rhombohedral Hf₂Be₁₇ (space group R3̄m, #166) was studied in r2SCAN meta-GGA, where its real part of the dielectric constant at a wavelength of 633 nm equals 1.7 and its imaginary relative permittivity (2nk) at 633 nm equals 21.

triclinic C₁₂H₁₂ClNO₃ (space group P1̄, #2) was studied in r2SCAN+rVV10, where its heat of formation equals -0.3 eV/atom.

Within r2SCAN+U+rVV10, monoclinic MnBrF (space group P2₁/m, #11) is found to have a conduction-band effective mass of 0.42 m_e.

tetragonal In₅Al (space group P4/mmm, #123) was studied in r2SCAN meta-GGA, where its ε2 at 3 eV excluding the intraband (Drude) term equals 3.4 and its ε2 at 5 eV excluding the intraband (Drude) term equals 0.74.

Within r2SCAN+rVV10, monoclinic La₆SbP₃S₂ (space group C2/m, #12) is found to have a centre of gravity of the occupied Sb 5p states with respect to the Fermi energy of -2.10 eV, a 3p-projected electron count per P site in the occupied bands of 3.8, a centre of gravity of the occupied P 3p states with respect to the Fermi energy of -2.52 eV, a 3p-projected electron count per S site in the occupied bands of 4.6 and a centre of gravity of the occupied S 3p states with respect to the Fermi energy of -4.19 eV.

orthorhombic TaCrCo (space group Imma, #74) was studied in r2SCAN meta-GGA, where its calculated band gap in the presence of spin-orbit coupling equals 0.00 eV.

orthorhombic Ta₄Ir₅Al (space group Pmmm, #47) was studied in r2SCAN meta-GGA, where its intensity reflection coefficient at 450 nm equals 53 %, its intensity reflection coefficient at 550 nm equals 50 %, its intensity reflection coefficient at 633 nm equals 48 % and its intensity reflection coefficient at 650 nm equals 47 %.

orthorhombic Ti₃PdPt₂In₂Al (space group Amm2, #38) was studied in r2SCAN meta-GGA, where its DOS at EF with SOC equals 0.22 per eV per atom.

Within HSE06 hybrid DFT, monoclinic AgPt(SO₄)₂ (space group C2/m, #12) is found to have a largest sphere-integrated Pt moment magnitude of 0.57 μB.

orthorhombic Ba₃ZnGa (space group Cmcm, #63) was studied in r2SCAN+rVV10, where its zz component of the Zn electric-field-gradient tensor in its principal axis system equals -0.35 ×10²¹ V/m², its η of the EFG at Zn equals 0.60, its size of the Zn NMR quadrupolar coupling CQ equals 1.02 MHz, its Zn NQR frequency ν_NQR (highest line) equals 0.289 MHz, its zz component of the Ga electric-field-gradient tensor in its principal axis system equals 0.89 ×10²¹ V/m² and its η of the EFG at Ga equals 0.14.

Sc6O (space group Pnma) was studied in r2SCAN meta-GGA, where its elastic stiffness constant C44 equals 32.3 GPa, its elastic stiffness constant C55 equals 35.5 GPa and its elastic stiffness constant C66 equals 34.1 GPa.

Within r2SCAN meta-GGA, monoclinic Sm₂SeO₆ (space group P2₁/c, #14) is found to have an average volume per atom of 13 Å³/atom.

Within r2SCAN meta-GGA, rhombohedral Mg₂GaCr₃S₈ (space group R3̄m, #166) is found to have a conduction-band effective mass of 0.46 m_e.

Within r2SCAN meta-GGA, BaPdN (space group P42/mmc) is found to have a L* of 52, an a* of 5, a CIELAB b* of -1 and a C* of 5.

Within r2SCAN shifted to the HSE06 gap, orthorhombic Er₂Cu₂O₅ (space group Pna2₁, #33) is found to have a na(589 nm) of 2.06, a refractive index at 589 nm for light polarized along b of 1.96 and a refractive index at 589 nm for light polarized along c of 2.04.

Within r2SCAN meta-GGA, tetragonal Fe₈Ge (space group I4/mmm, #139) is found to have a net spin moment of 2.4 μB/atom.